compound; space group; system; theory; nearest-neighbour distance d_NN of O (neighbour: Al), charge +1 [Å]; displacement of O from the lattice site in charge state +1 [Å]; nearest-neighbour distance d_NN of O (neighbour: Al), charge -1 [Å]; displacement of O from the lattice site in charge state -1 [Å]
Al3InAs4; P-43m, cubic; O dopant on an As site, an ordered alloy; DFT-HSE06; 1.84; 0.65; 1.76; 1.06